First-principles data

## HfNi7P2 (space group I4/mmm)
r2SCAN results
enthalpy of formation: -0.5 eV/atom

## C12H14CaN2O8 (space group C2/m)
r2SCAN+rVV10 shifted to the HSE06 gap results
direct absorption onset at α = 1 μm⁻¹: 4.42 eV
calculated excess of the optical onset over the energy gap: 0.44 eV
direct absorption onset at α = 10 μm⁻¹: 4.59 eV
coefficient of direct absorption for 589 nm light: 0.00 per μm
ideal solar cell efficiency η (thickness L = 0.5 μm, direct absorption): 0.0 %

## KCoIO6 (space group P312)
r2SCAN results
atomic volume: 14 A^3/atom

## C14H18O7 (space group P21)
r2SCAN+rVV10 results
dNN(H–O): 0.98 angstrom
dNN(C–H): 1.08 angstrom
dNN(C–O): 1.21 angstrom
shortest C–C distance: 1.39 angstrom

## U2Sn2S7 (space group Imm2)
HSE06 results
remark: HSE06 closes the semilocal gap, though in our runs on magnetic salts it nearly always widened so narrow a gap, so its electrons may have settled in another state
calculated VBM–CBM gap: 0.0 eV

## Rb2PbU3O12 (space group R-3m)
r2SCAN results
number of 6d electrons per uranium atom in filled states: 1.7
barycentre of the filled part of the U 6d band referenced to the valence band edge Ev: -3.04 eV
number of 5f electrons per uranium atom in filled states: 2.4
barycentre of the filled part of the U 5f band referenced to the valence band edge Ev: -1.80 eV
number of 2p electrons per oxygen atom in filled states: 4.6
barycentre of the filled part of the O 2p band referenced to the valence band edge Ev: -1.97 eV

## Ti4O (space group Pmmm)
r2SCAN results
number of 3d electrons per titanium atom in filled states: 2.9
centroid of the occupied Ti 3d PDOS (EF = 0): -1.49 eV
number of 2p electrons per oxygen atom in filled states: 4.9
centroid of the occupied O 2p PDOS (EF = 0): -7.45 eV

## TiRhIr (space group P63/mmc), 193Ir Mössbauer spectrum
r2SCAN results
Ir IS vs. Ir metal: 0.61 mm/s

## Mg11In9Ga4 (space group Cmmm)
r2SCAN results
atomic volume: 22 A^3/atom

## Fr2GeB4O9 (space group C2)
r2SCAN results
number of 2p electrons per oxygen atom in filled states: 5.0
barycentre of the filled part of the O 2p band referenced to the valence band edge Ev: -3.05 eV

## Nb2MoCr (space group P4/mmm)
r2SCAN results
elastic stiffness constant C11: 337 GPa
elastic stiffness constant C12: 104 GPa
elastic stiffness constant C13: 96.5 GPa
elastic stiffness constant C33: 312 GPa
elastic stiffness constant C44: 38.0 GPa
elastic stiffness constant C66: 49.6 GPa

## Sc2Pd2Ga (space group Immm)
r2SCAN results
unscreened plasma energy of the conduction electrons: 4.35 eV
unscreened plasma energy (minimum over polarisation directions): 2.21 eV
lowest-energy plasmon: 12.66 eV
localized surface plasmon resonance quality factor −ε1/ε2 at 633 nm: 0.24
solar-weighted absorptance of an optically thick sample: 44 %
visible light transmittance of a 10 nm film: 36 %

## Sr6ZnOs2O12 (space group C2/m)
r2SCAN results
E(VB) − E(VB−1) in the spin channel of the valence-band maximum: 0.01 eV

## KNa5H6 (space group C2/m)
HSE06 results
calculated VBM–CBM gap: 4.5 eV

## CsU2(PO4)3 (space group P21/c)
r2SCAN+U results
hole effective mass along a: 16 m0

## Ti4Ni3Ru (space group P4/mmm)
r2SCAN results
average atomic basin volume of titanium from Bader analysis: 9.9 Å³
average atomic basin volume of nickel from Bader analysis: 16.3 Å³
average atomic basin volume of ruthenium from Bader analysis: 21.0 Å³